reaction Mo(CH3NCH2)(N(CH3)2)3* → Mo(N(CH3)2)3* + CH3NCH2* on Si-terminated Mo3Si(110) / r²SCAN+rVV10//rev-vdW-DF2 (remark: this method puts whole depositions too far uphill) / reaction energy (each species adsorbed separately) -0.93 eV
ThCr2Si2-type LaIr2Si2, structure optimized with r2SCAN / LAK + Boltzmann transport with a constant relaxation time (remark: the same calculation in r2SCAN missed its lab check on Hall coefficients for a constant mean free path; so anisotropic that a polycrystal's value can lie far from the mean) / ordinary weak-field Hall coefficient at 295 K (negative if electron-like) (field along a) 4.71 ×10⁻¹⁰ m³/C / ordinary weak-field Hall coefficient at 295 K (negative if electron-like) (field along c) 3.37 ×10⁻¹⁰ m³/C / ordinary weak-field Hall coefficient at 295 K (negative if electron-like) (averaged over directions) 4.26 ×10⁻¹⁰ m³/C
the reaction Zr(N(CH3)2)4* + H* → Zr(N(CH3)2)3* + HN(CH3)2* on Si-terminated ZrSi2(021) (axes c < a < b) / optB88-vdW//rev-vdW-DF2 (remark: this method puts whole depositions too far uphill) / reaction energy (each species adsorbed separately) 0.04 eV
amorphous In-Ga-Zn oxide (In:Ga:Zn = 2:1:2), O atom (bonded to 2 In and 1 Ga; 3.33 Å from the defect) at an O vacancy (charge +2; the missing O was bonded to 3 In; nearest metals In at 2.5 Å, In at 2.5 Å, In at 2.5 Å, In at 3.3 Å and Zn at 3.4 Å) / DFT (r2SCAN) (remark: such values missed their lab check; a learned potential made the glass; includes a lasting rearrangement of the glass) / quadrupole coupling C_Q of ¹⁷O 2.85 MHz / field-gradient asymmetry η 0.88
RuAl (#221), (2 -1 1) face, unreconstructed, vicinal to Al-ended (100), third lowest-energy edge termination in PBEsol at midway chemical potentials, whose least coordinated atom is Ru with 8 neighbours, with 1 fewer Al atom per period than the crystal and its terraces would have / LDA on rescaled PBEsol geometries (remark: not checked against measurements) / work function 4.82 eV
Al substituting for Hf paired with an O vacancy at the 180° domain wall on (100) in polar orthorhombic (Pca2₁) HfO2, with the tetragonal pattern reversed and the polar layers in register, charge +1, defect at (0, 0, 0) and (0.25, -0.25, 0.25) of the non-polar parent's cell, 3-fold O site, one defect per 51 Å² of wall / HSE06 on r²SCAN+rVV10 geometries (remark: not checked against measurements; the defect changes its form as the wall passes; a layer can be half reversed, so the wall's places are only nominal; the wall slides freely from some places; the wall is held partway through a step, so it depends on the defects' spacing; uncorrected for its images' field, which can attract the wall) / binding energy to the wall (positive if they attract) 1.139 eV
amorphous SiO2 with 4.1 OH per nm², Al atom (in C2H6Al; bonded to 2 C, and to 2 O of the surface) of reacted AlMe3 (split into C2H6Al (on O) and CH3 (on Si)), coverage 0.69 per nm² / HSE06 ΔSCF on r²SCAN+rVV10 geometries (remark: not checked against measurements; one small patch, and a learned potential made the glass; the surface is metastable, as it has a lower form; other products may be lower) / core-level Al 2p3/2 binding-energy shift (relative to Al bonded to 3 C in gaseous AlMe3) -0.24 eV
wurtzite GaN with Y on 41.7% of the cation sites, stress-free, one quasi-random Ga28Y20N48 cell, lowest unconstrained path found for polarization reversal in 48 formula units / r²SCAN+rVV10 (remark: not checked against measurements) / switching barrier 46.7 meV per formula unit